{"compound": "orthorhombic YGe3", "space_group": "Cmcm", "system": "+1.6% biaxial strain parallel to (010)", "method": "GGA-PBEsol", "remark": "without LO-TO splitting", "highest optical phonon frequency at Γ [cm⁻¹]": 252}
{"compound": "MgCd2Sn", "space_group": "P4/mmm", "system": "on the lattice of MgAg2Sn", "method": "BEEF-vdW", "remark": "without LO-TO splitting", "highest optical phonon frequency at Γ [cm⁻¹]": 219}
{"compound": "cubic Y3ZnC", "space_group": "Pm-3m", "method": "MACE-MPA-0 (machine-learned potential)", "remark": "without LO-TO splitting", "highest optical phonon frequency at Γ [cm⁻¹]": 288}
{"compound": "tetragonal Ti2YN3", "space_group": "I4/mmm", "method": "HSE", "remark": "without LO-TO splitting", "highest optical phonon frequency at Γ [cm⁻¹]": 610}
{"compound": "monoclinic GaIn3Se2S2", "space_group": "Cm", "system": "pressure: 1.5 GPa", "method": "r2SCAN+D3(BJ)", "remark": "without LO-TO splitting", "highest optical phonon frequency at Γ [cm⁻¹]": 299}
{"compound": "Ge5SnN8", "space_group": "R-3m", "method": "PET-MAD-S 1.6 (machine-learned potential)", "remark": "without LO-TO splitting", "highest optical phonon frequency at Γ [cm⁻¹]": 822}
{"compound": "orthorhombic AlMoTaTi", "space_group": "Pmmm", "method": "HSE", "remark": "without LO-TO splitting", "highest optical phonon frequency at Γ [cm⁻¹]": 372}
{"compound": "α-germanium monotelluride", "system": "-0.5% biaxial strain parallel to (0001)", "experimental value": "unstrained GeTe (rhombohedral, R3m): highest zone-centre phonon = 122 cm⁻¹ (A1 mode, Raman)", "method": "GGA-PBEsol", "remark": "without LO-TO splitting", "highest optical phonon frequency at Γ [cm⁻¹]": 123}